- one N atom replacing one O atom in a-InGaZnO<sub>4</sub>, mean over 4 sites with 3 In + 1 Zn around the defect's anion, Fermi level at the conduction band minimum, against ½N2 and ½O2: HSE06 (remark: a learned potential made the glass; not checked against measurements, and a related check on crystals missed) E<sub>form</sub>, charge state -1 3.77 eV
- SiN adsorbed on Ir(111): optB88-vdW//rev-vdW-DF2 (remark: the same calculation in rev-vdW-DF2 missed its lab check) energy of formation from NH<sub>3</sub>(g), SiH<sub>4</sub>(g) and H<sub>2</sub>(g) -0.36 eV
- CHCO adsorbed on O-precovered Ru(0001) with 11.8 O atoms per nm², 1.02 nm² cell: r2SCAN+rVV10//rev-vdW-DF2 (remark: the same calculation in rev-vdW-DF2 missed its lab check on clean surfaces; an adsorbed state may be short-lived) energy of formation from CH<sub>4</sub>(g), H<sub>2</sub>O(g) and H<sub>2</sub>(g) 3.72 eV, E<sub>ads</sub> − E<sub>ads</sub>(clean surface), positive if weaker 1.47 eV
- CHCC(ads) on Mo(321): optB88-vdW//rev-vdW-DF2 (remark: the same calculation in rev-vdW-DF2 missed its lab check) formation energy referenced to gas-phase CH<sub>4</sub> and H<sub>2</sub> 2.38 eV
- SiH<sub>3</sub>SiH<sub>2</sub>(ads) on Rh(211): rev-vdW-DF2 (remark: this method missed its lab check; some starts fell apart, so it may be short-lived) formation energy referenced to gas-phase SiH<sub>4</sub> and H<sub>2</sub> -2.64 eV